First-principles data

r2SCAN+rVV10 with HSE06 band edges gives cubic bismuth ruthenate (111) deposited on orthorhombic potassium triselenide (110) (remark: this method failed a lab check: a barrier's change between two metals on one substrate) a Φ_Bn of 0.216 eV and a Φ_Bp of 1.27 eV. r2SCAN+rVV10 gives rhombohedral yttrium oxyfluoride (0001) with a trigonal GST (0001) overlayer an interface separation energy of 0.235 J/m^2, a shortest nearest-neighbour distance across the interface of 3.19 angstrom and an interface dipole potential of 0.191 eV. a dielectric-dependent hybrid with spin–orbit coupling gives PbZrxSn1−xO3 (x = 0.75)/potassium tantalate on LaScO3(001) a ΔE_v (PbZr0.75Sn0.25O3 relative to KTaO3) of 0.728 eV, a computed band gap of PbZr0.75Sn0.25O3 of 3.49 eV and a computed band gap of KTaO3 of 3.65 eV. r2SCAN+rVV10 predicts that P4/nmm PrOBr(001) on R3m BaTiO3(11-20) has an interface separation energy of 0.249 J/m^2, a shortest nearest-neighbour distance across the interface of 2.87 angstrom and an interface dipole potential of -0.125 eV. r2SCAN+rVV10 with HSE06 band edges predicts that a bilayer with indium oxybromide on top of zirconium nitride bromide has a ΔE_c (InOBr relative to ZrNBr) of 0.0955 eV. r2SCAN gives the trigonal Ga7 Y2 (11-20) surface (P-3m1, No. 164) a surface energy σ of 0.81 J/m^2. r2SCAN+rVV10 predicts that cubic cadmium telluride (110) with a hexagonal thallium (0001) overlayer, fit 3 (remark: this method failed a lab check: work of separation) has an interface separation energy of 0.438 J/m^2. r2SCAN predicts that cubic Hf1 Mo1 (Pm-3m, No. 221) has a mean atomic volume of 18.1 Å³ per atom. r2SCAN+rVV10 with HSE06 band edges gives the orthorhombic barium titanate (010)/cubic Sc4C3 (110) interface a ΔE_v (BaTiO3 relative to Sc4C3) of -4.11 eV and a ΔE_c (BaTiO3 relative to Sc4C3) of -1.57 eV. r2SCAN with HSE06 band edges gives a film of yttrium arsenide on InGaP2 (110) (remark: this method failed a lab check: a barrier's change between two contacts on one III–V crystal; this method failed a lab check: a barrier's change between two nitrides or other such compounds on Si or Ge) a Φ_Bn of 0.994 eV and a Φ_Bp of 0.739 eV. r2SCAN with HSE06 band edges predicts that a film of samarium on indium arsenide (110) (remark: this method failed a lab check: a barrier's change between two contacts on one III–V crystal; this method failed a lab check: a barrier's change between two nitrides or other such compounds on Si or Ge; 4f levels left out) has a Φ_Bn of -0.601 eV and a Φ_Bp of 0.850 eV. r2SCAN+rVV10 predicts that monoclinic tantalum triselenide (10-1) with a cubic platinum (111) overlayer has an interface separation energy of 0.917 J/m^2, a shortest nearest-neighbour distance across the interface of 2.37 angstrom and a ΔΦ (Pt relative to TaSe3) of 0.531 eV. r2SCAN+rVV10 predicts that hexagonal ZrNi3 (10-10) with a tetragonal indium (110) overlayer, fit 2 has an interface separation energy of 2.86 J/m^2, a shortest nearest-neighbour distance across the interface of 2.47 angstrom and a ΔΦ (In relative to ZrNi3) of -0.761 eV. r2SCAN+rVV10 with HSE06 band edges gives the cubic calcium fluoride (110)/trigonal strontium metaantimonate (11-20) interface a ΔE_v (CaF2 relative to SrSb2O6) of -1.89 eV and a ΔE_c (CaF2 relative to SrSb2O6) of 2.74 eV. r2SCAN+rVV10 predicts that yttrium oxide (110) covered by tungsten (110) (remark: this method failed a lab check: a work of adhesion's change between two substrates) has a work of interfacial separation per unit area of 1.56 J/m^2, a work of adhesion (lesser of the work of separation and twice the metal surface energy) of 1.56 J/m^2 and a Young–Dupré contact angle of 127 °. r2SCAN gives rhombohedral C5 Ti8 (R-3m, No. 166) a shear modulus G of 122 GPa and an E of 298 GPa. r2SCAN+rVV10 with HSE06 band edges predicts that the rhombohedral KHoS2 (0001)/hexagonal molybdenum diselenide (0001) interface, fit 2 (remark: 4f levels left out) has a ΔE_v (KHoS2 relative to MoSe2) of 0.730 eV and a ΔE_c (KHoS2 relative to MoSe2) of 2.51 eV. r2SCAN+rVV10 with HSE06 band edges gives F-43m YNiBi(110) on I-42d CuInSe2(110) a ΔE_v (YNiBi relative to CuInSe2) of 0.685 eV and a ΔE_c (YNiBi relative to CuInSe2) of 0.162 eV. r2SCAN+rVV10 with HSE06 band edges predicts that P4/nmm BiOCl(001) on Fd-3m Ge(100), fit 3 has a ΔE_v (BiOCl relative to Ge) of -3.42 eV and a ΔE_c (BiOCl relative to Ge) of -0.729 eV. r2SCAN+rVV10 with HSE06 band edges gives InOBr on Bi2Te2Se a ΔE_c (InOBr relative to Bi2Te2Se) of 0.684 eV. r2SCAN+rVV10 with HSE06 band edges predicts that the tetragonal InGaAs2 (100) [zincblende (110)]/orthorhombic AgCu2PS4 (110) interface has a ΔE_v (InGaAs2 relative to AgCu2PS4) of 0.539 eV and a ΔE_c (InGaAs2 relative to AgCu2PS4) of -1.40 eV. r2SCAN+rVV10 gives lithium fluoride (001) covered by indium (101) (remark: this method failed a lab check: a work of adhesion's change between two substrates) a work of interfacial separation per unit area of 0.290 J/m^2, a work of adhesion (lesser of the work of separation and twice the metal surface energy) of 0.291 J/m^2 and a Young–Dupré contact angle of 116 °. r2SCAN+rVV10 gives cubic Cu3Au (100) with a cubic lutetium monosulfide (100) overlayer an interface separation energy of 2.25 J/m^2, a shortest nearest-neighbour distance across the interface of 2.89 angstrom and a ΔΦ (LuS relative to Cu3Au) of -2.50 eV. HSE06 with spin–orbit coupling gives GaN/In0.125Ga0.875N on GaN(10−10) (remark: this method failed a lab check: barrier for holes) a ΔE_v (GaN relative to In0.125Ga0.875N) of -0.146 eV. r2SCAN+rVV10 predicts that Zn(OH)2 (P212121) has a magnetic moment per atom of 0.00 Bohr magnetons per atom. r2SCAN+rVV10 predicts that orthorhombic Sr2SnS4 (100) with a silicon carbide (110) (F-43m) overlayer has an interface separation energy of 0.815 J/m^2, a shortest nearest-neighbour distance across the interface of 2.19 angstrom and an interface dipole potential of 2.07 eV. r2SCAN+rVV10 predicts that cubic beryllium telluride (111)B with a rhombohedral indium monoselenide (0001) overlayer has an interface separation energy of 0.432 J/m^2, a shortest nearest-neighbour distance across the interface of 2.26 angstrom and an interface dipole potential of -1.01 eV. r2SCAN gives hexagonal Co1 Mo1 P2 (P63/mmc, No. 194) a density ρ of 6.90 g cm⁻³, a decomposition energy (negative if stable) of -13 meV/atom, an E_coh of 4.90 eV/atom and a D(E_F) of 0.45 per eV per atom. r2SCAN+rVV10 gives lithium tantalate (10−10) covered by molybdenum (110) (remark: this method failed a lab check: a work of adhesion's change between two substrates) a work of interfacial separation per unit area of 1.79 J/m^2, a work of adhesion (lesser of the work of separation and twice the metal surface energy) of 1.79 J/m^2 and a Young–Dupré contact angle of 118 °. r2SCAN+rVV10 gives Pm-3m HoHg(110) on P4/mmm MnPt(110) an interface separation energy of 3.02 J/m^2, a shortest nearest-neighbour distance across the interface of 2.62 angstrom and a ΔΦ (HoHg relative to MnPt) of -0.755 eV. r2SCAN+rVV10 with HSE06 band edges gives C2/m Nb6C5(021) on P42/mnm MgF2(101) (remark: this method failed a lab check: a barrier's change between two metals on one substrate) a Φ_Bn of 2.26 eV and a Φ_Bp of 7.38 eV. a dielectric-dependent hybrid with spin–orbit coupling gives lanthanum scandate/BaHfxSn1−xO3 (x = 0.75) on LaScO3(001) (remark: this method failed a lab check: barrier for electrons) a ΔE_c (BaHf0.75Sn0.25O3 relative to LaScO3) of -0.351 eV.